Computed values

We ran r²SCAN on a lead-for-gallium substitution (PbGa) in Ag2Ga2TeSe3 (#42) (sublattice concentration 1/8) and found that its lattice constant a is 8.188 Å, its lattice constant b is 8.210 Å, its lattice constant c is 12.74 Å, its mean distance from the doped site to its 4 nearest neighbours is 2.973 Å and its change in volume per atom is 2.189 %. We ran GGA-PBEsol on MgSnN2 (P-6m2) and found that its lattice constant a is 3.700 Å and its lattice constant c is 4.359 Å. We ran GGA-PBEsol on bcc V and found that its lattice constant a is 2.957 Å, its density is 6.542 g/cm³, its mean distance to the nearest neighbour is 2.561 Å and its shortest distance between two atoms is 2.561 Å. In the lab, it shows a = 3.024 Å (bcc) and a density of 6.1 g/cm³ (293 K). When Si substituting for P (next to 3 Al and 1 Ga) in GaAlP2 (P3m1) (1 in 18) is calculated with GGA-PBEsol, the lattice constant a is 3.854 Å, the lattice constant c is 6.350 Å, the mean distance from the doped site to its 4 nearest neighbours is 2.393 Å and the change in volume per atom is 0.603 %. We ran r²SCAN on a bromine-for-selenium substitution (BrSe) in Mg2SSe (#115) (sublattice concentration 1/8) and found that its lattice constant a is 4.115 Å, its lattice constant c is 5.816 Å, its mean distance from the doped site to its 4 nearest neighbours is 2.809 Å and its change in volume per atom is 1.251 %. We ran PBE+D3(BJ) on Hf3Zr2S10 (#164) and found that its lattice constant a is 3.612 Å and its lattice constant c is 28.70 Å. When a molybdenum-for-tungsten substitution (MoW) (next to 3 S and 3 Te) in W2S2SeTe (#156) (sublattice concentration 1/8) is calculated with r2SCAN+D3(BJ), the lattice constant a is 3.287 Å, the lattice constant c is 13.02 Å, the mean distance from the doped site to its 6 nearest neighbours is 2.557 Å and the change in volume per atom is -0.029 %. We ran r²SCAN on a germanium-for-silicon substitution (GeSi) in YRu2Si2 (#139) (sublattice concentration 1/10) and found that its lattice constant a is 4.175 Å, its lattice constant c is 9.564 Å, its mean distance from the doped site to its 5 nearest neighbours is 2.454 Å and its change in volume per atom is 0.641 %. When TiRuNiAl (#99) is calculated with GGA-PBE, the lattice constant a is 3.073 Å, the lattice constant c is 5.749 Å, the density is 7.177 g/cm³, the mean distance to the nearest neighbour is 2.582 Å and the shortest distance between two atoms is 2.568 Å. When Cd5SSe4 (#44) is calculated with r²SCAN, the lattice constant a is 4.301 Å, the lattice constant b is 21.52 Å and the lattice constant c is 6.077 Å. We ran GGA-PBE on a carbon-for-nitrogen substitution (CN) in Zr2AlN (#194) (sublattice concentration 1/8) and found that its lattice constant a is 3.262 Å, its lattice constant c is 14.43 Å, its mean distance from the doped site to its 6 nearest neighbours is 2.280 Å and its change in volume per atom is 0.596 %. We ran GGA-PBE on a nitrogen-for-oxygen substitution (NO) (site 6 of 6) in Hf3ZrO8 (#25) (sublattice concentration 1/16) and found that its lattice constant a is 3.596 Å, its lattice constant b is 7.297 Å, its lattice constant c is 5.208 Å, its mean distance from the doped site to its 2 nearest neighbours is 2.084 Å and its change in volume per atom is 0.725 %.